Simulation summary

orthorhombic KCu<sub>2</sub>VSe<sub>4</sub> [Ama2] by GGA-PBE → magnetic moment 0.00 μB per atom